Simulation summary

Task: estimate the r²SCAN result for the (Ga_Si–Pt_Si) defect complex in c-Si (charge +1) (remark: such values missed their lab check; one k-point can split like atoms by about 0.3 eV; the frozen core may make Si's shifts 10 to 20% too large).
Answer: initial-state chemical shift of the silicon 2p binding energy with respect to the defect-free host, averaged over 3 atoms 3.0 Å from the defect centre (3rd of 3 environments at that distance in descending order of value) 0.09 eV, mean initial-state Si 2p binding energy shift from the pristine crystal for 2 atoms at 3.0 Å from the defect centre, 2nd highest in value of 3 inequivalent sets there 0.62 eV, silicon 2p initial-state core-level shift (CLS) in binding energy with respect to the pristine crystal, for the one atom with the highest value among 3 inequivalent types 3.0 Å from the center of the defect 0.70 eV, Si 2p binding-energy shift from the defect-free crystal in the initial-state approximation (average of 5 atoms 4.0 Å from the defect center) 0.30 eV, Si 2p binding-energy shift from the defect-free crystal in the initial-state approximation (average of 3 atoms 4.8 Å from the defect center) 0.21 eV and Si 2p binding-energy shift from the defect-free crystal in the initial-state approximation (average of 2 atoms 4.9 Å from the defect center) 0.30 eV

Q: What does r²SCAN give for the (S_O–S_O) defect complex in low quartz (SiO2) (charge +2) (remark: such values missed their lab check; the frozen core may make Si's shifts 10 to 20% too large)?
A: The Si 2p binding-energy shift from the defect-free crystal in the initial-state approximation (average of 2 atoms 2.5 Å from the defect center) is 2.29 eV and the Si 2p binding-energy shift from the defect-free crystal in the initial-state approximation (average of 2 atoms 3.1 Å from the defect center) is 2.48 eV.

Task: estimate the r²SCAN result for Nb on Si's site in 4H-SiC (space group P63mc) (4H polytype, charge +1, on the Si site with 4 C at 1.88 to 1.89 Å) (remark: such values missed their lab check; the frozen core may make Si's shifts 10 to 20% too large).
Answer: Si 2p binding-energy shift from the defect-free crystal in the initial-state approximation (average of 9 atoms 3.1 Å from the defect center) 0.48 eV and Si 2p binding-energy shift from the defect-free crystal in the initial-state approximation (average of 2 atoms 3.2 Å from the defect center) 0.49 eV

Q: What does r²SCAN give for Y_Si in zinc-blende Si0.5Ge0.5 (an ordered alloy, charge -1) (remark: such values missed their lab check; one k-point can split like atoms by about 0.3 eV; the frozen core may make Si's shifts 10 to 20% too large)?
A: The Si 2p binding-energy shift from the defect-free crystal in the initial-state approximation (average of 3 atoms 2.5 Å from the defect center) is -0.22 eV, the silicon 2p initial-state chemical shift in binding energy, referenced to the perfect lattice and averaged over the 2 atoms in the lower-valued of 2 distinct sets lying 4.6 Å from the centre of the defect is -0.30 eV, the silicon 2p initial-state chemical shift in binding energy, referenced to the perfect lattice and averaged over the 3 atoms in the higher-valued of 2 distinct sets lying 4.6 Å from the centre of the defect is -0.13 eV and the Si 2p binding-energy shift from the defect-free crystal in the initial-state approximation (average of 2 atoms 6.2 Å from the defect center) is -0.30 eV.